amorphous InGaZnO4, Ga atom (bonded to 5 O; 3.18 Å from the defect) at interstitial H (charge -1; as H on metal; nearest metals Ga at 1.6 Å, Zn at 2.9 Å, Ga at 3.2 Å, In at 3.2 Å and Ga at 3.3 Å)
functional: HSE06 on r2SCAN geometries
remark: such values missed their lab check; a learned potential made the glass; usually not the lowest form at this charge
C_Q(⁷¹Ga): -20.8 MHz

gas-phase reaction GeH2(NHMe2) → GeH2 + HNMe2
functional: CCSD(T)//PBE0-D3(BJ)
remark: not checked against measurements
bond dissociation energy at 298 K (as an enthalpy): 120.1 kJ/mol

Al(CH3)3Cl adsorbed on Mo(110)
functional: rev-vdW-DF2
remark: a pose with a barely broken bond is lower; some starts fell apart, so it may be short-lived
q_Bader(ads): -0.68 e
ΔWF on adsorption, 1.12 nm² per adsorbate: -0.25 eV
top harmonic vibrational frequency of the adsorbed species: 3013 cm⁻¹

LaMg2Ni (Cmcm, No. 63), crystal structure from r2SCAN, cell edges a, c, b in order of increasing length
functional: PBEsol + Boltzmann transport with a constant mean free path
remark: the same calculation in r2SCAN missed its lab check; a component's sign depends on the scattering that is assumed; so anisotropic that a polycrystal's value can lie far from the mean
low-field Hall coefficient R0 for H ∥ a at T = 295 K: 8.05 ×10⁻¹⁰ m³/C
ordinary RH (B ∥ b, B → 0, 295 K): 0.002 ×10⁻¹⁰ m³/C
low-field ordinary RH (295 K, H ∥ c): -4.48 ×10⁻¹⁰ m³/C
direction-averaged ordinary low-field Hall coefficient RH at 295 K (negative for electrons): 1.19 ×10⁻¹⁰ m³/C

gaseous YCl2⁺, singlet, cation of: yttrium dichloride
functional: ωB97X-D3(BJ)
central atom–ligand distance d(Y–Cl): 2.336 angstrom
θ_Cl-Y-Cl: 114 degrees

isolated neutral B–Te atom pair, lowest-energy state found, classical scattering from the repulsive branch, as a function of c.m. collision energy
functional: scalar-relativistic r2SCAN
remark: not checked against measurements
momentum transfer cross-section σmt at a collision energy of 100 eV: 2.80 Å²
momentum transfer cross-section σmt at a collision energy of 300 eV: 1.54 Å²
momentum transfer cross-section σmt at a collision energy of 1000 eV: 0.709 Å²
momentum transfer cross-section σmt at a collision energy of 3000 eV: 0.298 Å²

a-Al2O3 with a surface OH coverage of 7.2 per nm², reaction O-H* + MoOF4 → O-MoOF3* + HF, surface cell area 1.11 nm²
functional: r2SCAN+rVV10
remark: this method missed its lab check on barriers; one patch of a glass that a learned potential made; other bonds change too; the slab has a lower form
transition-state energy referenced to the reactants at infinite separation: -1.33 eV

amorphous Si3N4 surface with 4.3 NH2 nm⁻² and 4.3 NH nm⁻², TiCl4 adsorbed on a full inhibitor layer of acetylacetone (enol) (bound by Hacac + NH2* → C5H7O2* + NH3; 3.4 per nm²), less one molecule per cell,, surface cell area 1.16 nm²
functional: transition-state theory on r2SCAN+rVV10
remark: not checked against measurements; one patch of a glass that a learned potential made; the slab has a lower form; with estimated vibrations
Arrhenius activation energy of molecular desorption at 250 °C: 1.09 eV
log10(A_des / s⁻¹) for molecular desorption at 250 °C: 18.2
log10(k_des/s⁻¹) for molecular desorption at 150 °C: 5.2
log10(k_des/s⁻¹) for molecular desorption at 250 °C: 7.7
log10(k_des/s⁻¹) for molecular desorption at 350 °C: 9.4

pristine (100) surface of TiN, (2,4-dimethylpentadienyl)(ethylcyclopentadienyl)ruthenium adsorbed on a full inhibitor layer of butanal (bound by butanal → C4H7O* + ½ H2; 5.6 per nm²), less one molecule per cell,, surface cell area 1.78 nm²
functional: r2SCAN+rVV10
remark: not checked against measurements
adsorption energy for molecular (undissociated) adsorption, negative if favorable: -0.80 eV

a-InGaZnO (In:Ga:Zn = 4:2:3), O atom (bonded to 1 In, 1 Ga and 1 Zn; 3.28 Å from the defect) at an O vacancy holding one H (charge -1; as H on metal; the missing O was bonded to 2 In and 1 Zn; nearest metals In at 1.7 Å, In at 2.1 Å, Zn at 2.1 Å, In at 3.4 Å and In at 3.5 Å)
functional: HSE06 on r2SCAN geometries
remark: such values missed their lab check; a learned potential made the glass; metals trap two of the electrons, and in HSE06 such forms are almost never as stable as charge +1
¹⁷O QCC (C_Q): 4.35 MHz

single O atom bound to the Ir(111) slab already carrying 1.9 C2H5C5H4 fragments per nm², supercell area of 1.61 nm²
functional: r2SCAN+rVV10//rev-vdW-DF2
remark: the same calculation in rev-vdW-DF2 missed its lab check on clean surfaces; the clean surface's cell may differ in width
shift in adsorption energy vs. the clean surface (positive if weaker): -0.04 eV

L12 Al3Sc (Pm-3m), Ti on Al's site
functional: DFT-PBEsol
remark: not checked against measurements
lowest eigenvalue of the elastic dipole tensor (positive for lattice expansion): 2.0 eV
intermediate eigenvalue of the elastic dipole tensor (positive for lattice expansion): 2.0 eV
largest principal value of the elastic dipole tensor (positive for lattice expansion): 5.0 eV

OH-terminated α-cristobalite SiO2(101) bearing 4.9 single Si–OH groups per square nanometer, Cl atom (in Cl2HMoO2; bonded to Mo; accepting an H bond from O; one of 2 alike) of the adsorbed product of the step O-MoOCl3* + H2O → O-MoOCl2(OH)* + HCl (earlier: MoOCl4 binds at O-H and loses Cl as HCl), at a coverage of 0.61/nm²
functional: HSE06 ΔSCF on r2SCAN+rVV10 geometries
remark: not checked against measurements; the product may have lower forms
Cl 2p3/2 binding energy shift relative to Cl bonded to Mo in gas-phase MoOCl4: -1.35 eV

Rh2Si (Pnma, No. 62), Si self-interstitial
functional: r2SCAN + transition-state theory with r2SCAN vibrations
remark: this method missed its lab check on diffusion in compounds
base-10 logarithm of the a-axis defect diffusivity in cm²/s at 300 °C: -9.0

a-Ta2O5 with a surface OH coverage of 4.7 per nm², reaction O-H* + HfCl4 → O-HfCl3* + HCl at a full inhibitor layer of trimethoxy(propyl)silane (bound by Si(nPr)(OMe)3 + H* → SiC5H13O2* + CH4O; 1.6 per nm²), 1.27 nm² supercell, gas pressure 10 Pa
functional: transition-state theory on HSE06-D3(BJ)//r2SCAN+rVV10
remark: not checked against measurements; one patch of a glass that a learned potential made; the slab has a lower form; with estimated vibrations
lg(r_net / s⁻¹) per site, competing pathways excluded, T = 150 °C: 3.7
lg(r_net / s⁻¹) per site, competing pathways excluded, T = 250 °C: 4.1
lg(r_net / s⁻¹) per site, competing pathways excluded, T = 350 °C: 4.1

oxygen-deficient La-doped rutile TiO2 (2 Ti-site La and 1 O vacancy in 8 f.u.), (001) film, 0% biaxial misfit strain, most stable of the configurations tested, P1 phase, ideal rutile frame with a ≤ b, mechanically clamped single domain at 0 K
functional: r2SCAN+rVV10 with PBEsol's Born charges and ε∞
remark: this method missed its lab check; the rutile cell is partly reconstructed; undoped rutile TiO2 comes out much too soft
min. principal dielectric constant (static): 13.7
principal static dielectric constant ε2 (ε1 ≤ ε2 ≤ ε3): 25.6
static dielectric constant εs (largest principal component): 32.0

NaCl-type Al0.67Sc0.33N with O substituting 12.5% of the anions, charge-balanced by vacancies on 4.17% of the cation sites, unstressed, disorder represented by a single Al30Sc16N42O6 quasirandom cell
functional: HSE06 on r2SCAN+rVV10 geometries
remark: not checked against measurements
valence band offset relative to the wurtzite phase (anion-aligned): 0.76 eV
conduction band minimum relative to that of the wurtzite phase, anion-aligned: -0.95 eV

surface reaction CCC_ads → C2_ads + C_ads at the Al/Ir-terminated (110) surface of IrAl
functional: optB88-vdW//rev-vdW-DF2
remark: the same calculation in rev-vdW-DF2 missed its lab check
Ea from the adsorbed reactant: 1.37 eV

a-InGaZnO (In:Ga:Zn = 2:1:1), O atom (bonded to 1 In and 3 Zn at 1.91 to 2.19 Å), defect-free, melt-quenched sample 7
functional: r2SCAN with semicore states
remark: such values missed their lab check; a learned potential made the glass
¹⁷O QCC (C_Q): 3.29 MHz

Se on S's site in free-standing monolayer 1T-HfS2
functional: rev-vdW-DF2
remark: a lower bound, as the guest's own compounds aren't counted; not checked against measurements
E^f[D^0] at the Hf-rich limit, with solid Se as the Se reservoir: -1.91 eV
E^f[D^0] at the S-rich limit, with solid Se as the Se reservoir: 0.45 eV

Si(100)-(2×1), with one H on each dimer atom, Si atom (in C6H15O3Si; bonded to 3 O, and to Si of the surface) of the adsorbed product of the step Si-H* + Si(OEt)4 → Si-Si(OEt)3* + EtOH, coverage 0.85 per nm²
functional: r2SCAN ΔSCF on r2SCAN+rVV10 geometries
remark: its lab check passed, but had no case like this; the product may have lower forms
Si 2p3/2 binding energy (referenced to the vacuum level of the adsorbate-free surface, calibrated to one measured line): 105.98 eV
Si 2p3/2 CLS relative to the substrate component: 2.13 eV
initial-state contribution to the Si 2p3/2 core-level shift relative to the substrate peak: 0.73 eV
final-state term of ΔEB(Si 2p3/2) relative to the substrate peak: 1.40 eV

GaMe3 adsorbed on hydroxylated wurtzite ZnO(10-10), with 3.0 terminal OH, 3.0 bridging OH and 3.0 H2O per nm², adsorbed without dissociation, 0.75/nm²
functional: HSE06-D3//r2SCAN+rVV10
remark: not checked against measurements; a bond of the surface opens
adsorbate binding energy Eb (more negative = stronger binding): -1.04 eV

amorphous indium-gallium oxide (1:1 In:Ga), Ga atom (bonded to 4 O; 3.72 Å from the defect) at an O vacancy holding one H (charge +1; as H on metal; the missing O was bonded to 3 In and 1 Ga; nearest metals Ga at 1.8 Å, In at 2.3 Å, In at 2.4 Å, Ga at 3.2 Å and In at 3.3 Å)
functional: LAK on r2SCAN geometries
remark: such values missed their lab check; a learned potential made the glass
C_Q(⁷¹Ga): 9.3 MHz

ligand exchange reaction [Pb(NH3)3(H2O)2]²⁺ + NH3 → [Pb(NH3)4(H2O)]²⁺ + H2O in water
functional: r2SCAN-D4/SMD//B3LYP-D4 with 12 explicit outer waters
remark: the same calculation in ωB97M-V/SMD missed its lab check; the method's mean absolute error on like measurements is 1.9 log units
common logarithm of the equilibrium binding constant at 25 °C: -0.1